Simulation summary

Q: What does PBE0-D3(BJ)//ωB97X-D3(BJ) give for e + CrOCl2 → O + CrCl2+ + 2e (dissociative ionization, gas phase) (remark: not checked against measurements)?
A: The thermodynamic threshold energy at 0 K is 14.12 eV.

Task: estimate the PBE0-D3(BJ)//ωB97X-D3(BJ) result for the ionizing collision of an electron with a free VO2 molecule producing VO + O⁺ + 2e (remark: not checked against measurements).
Answer: thermodynamic threshold energy at 0 K 19.00 eV

Task: estimate the r²SCAN-D4//ωB97X-D3(BJ) result for the gas-phase dissociative ionization e⁻ + GaBr3(NHMe2) → GaBr3 + HNMe2⁺ + 2 e⁻ (remark: not checked against measurements).
Answer: thermodynamic threshold energy at 0 K 9.47 eV

Task: estimate the ωB97M-V//ωB97X-D3(BJ) result for e + TaClBr3 → Br + TaClBr2+ + 2e (dissociative ionization, gas phase) (remark: not checked against measurements).
Answer: thermodynamic threshold energy at 0 K 11.10 eV

Q: What does ωB97M-V//ωB97X-D3(BJ) give for I⁻ production by DEA to gas-phase SiF2I with SiF2 as the neutral fragment (remark: not checked against measurements)?
A: The thermodynamic threshold energy at 0 K is -2.01 eV.

Q: What does ωB97M-V//ωB97X-D3(BJ) give for the gas-phase dissociative electron attachment e⁻ + MoCl(NCMe) → Mo(NCMe)⁻ + Cl (NCMe: acetonitrile) (remark: not checked against measurements; a ground state's spin is unsure)?
A: The thermodynamic threshold energy at 0 K is 3.97 eV.

Q: What does ωB97M-V//ωB97X-D3(BJ) give for the gas-phase electron-impact dissociative ionization SnCl3(NC4H8) + e⁻ → NC4H8⁺ (rearranged) + SnCl3 + 2e⁻ (ligand: pyrrolidino) (remark: not checked against measurements)?
A: The thermodynamic threshold energy at 0 K is 7.65 eV.

Q: What does PBE0-D3(BJ)//ωB97X-D3(BJ) give for the gas-phase ion-pair formation e⁻ + SbO2Br → SbO2⁺ + Br⁻ + e⁻ (remark: not checked against measurements; a ground state's spin is unsure)?
A: The thermodynamic threshold energy at 0 K is 8.74 eV.